{"formula": "HgZnSe₂", "sg": "Pnma", "xc": "r2SCAN+rVV10", "conduction-band effective mass [mₑ]": 0.16}
{"formula": "Cs₂LiScBr₆", "sg": "R3̄m", "xc": "r2SCAN+rVV10", "conduction-band effective mass [mₑ]": 5.90}
{"formula": "PbCoF₄", "sg": "I4₁/a", "xc": "r2SCAN+U", "conduction-band effective mass [mₑ]": 2.10}
{"formula": "Rb3Ni2PaO6", "sg": "C2/m", "xc": "r2SCAN+U", "conduction-band effective mass [mₑ]": 16.00}
{"formula": "LiBaCeTe₃", "sg": "Cmcm", "xc": "r2SCAN+rVV10", "conduction-band effective mass [mₑ]": 0.63}
{"formula": "Na₃EuBr₆", "sg": "R3", "xc": "r2SCAN+rVV10", "conduction-band effective mass [mₑ]": 12.00}
{"formula": "Rb₆InP₃", "sg": "P1", "xc": "r2SCAN+rVV10", "conduction-band effective mass [mₑ]": 0.25}
{"formula": "NbCl4", "sg": "C2/m", "xc": "r2SCAN+rVV10", "conduction-band effective mass [mₑ]": 2.70}
{"formula": "Ba7H12I2", "sg": "P-6", "xc": "r²SCAN", "conduction-band effective mass [mₑ]": 1.40}
{"formula": "C₇H₄AgBrO₃", "sg": "P2₁/c", "xc": "r2SCAN+rVV10", "conduction-band effective mass [mₑ]": 4.70}
{"formula": "CsTi(C2O4)2·5H2O", "sg": "P21/m", "xc": "r2SCAN+U+rVV10", "conduction-band effective mass [mₑ]": 4.70}
{"formula": "Sr₃MgRe₂N₆", "sg": "P3̄m1", "xc": "r²SCAN", "conduction-band effective mass [mₑ]": 0.92}